Computed values

According to PET-OMAD-S (machine-learned potential), the (100) surface of NbMo (P4/nmm) (6.8 Å film) has a surface energy γ of 2.7 J/m2.

At the HSE12+SOC level, the (100) surface of Sr2In3Bi2 (C2/m) (11.2 Å film) shows an electronic density of states near the Fermi level (within about 0.2 eV) of 0.369 states/eV per atom.